Simulation summary

Calculations on the recoil ejection of Mo from the surface of Mo(110), with half a layer of O in threefold hollows (2×1) (kick along the outward normal to the Mo atom, which has 10 Mo-Mo and 1 Mo-O bonds to the surface and lies 1.20 Å below the highest atom, 1.12 nm² cell at 0 K, one trajectory after a recoil of 9.246 eV) with r2SCAN molecular dynamics yield an elevation of Mo relative to its starting height at an elapsed time of 13.78 fs of 0.58 Å, an elevation of Mo relative to its starting height at an elapsed time of 25.75 fs of 1.02 Å, an elevation of Mo relative to its starting height at an elapsed time of 41.68 fs of 1.55 Å, an elevation of Mo relative to its starting height at an elapsed time of 59.28 fs of 2.08 Å, an elevation of Mo relative to its starting height at an elapsed time of 77.28 fs of 2.57 Å and an elevation of Mo relative to its starting height at an elapsed time of 98.28 fs of 3.06 Å.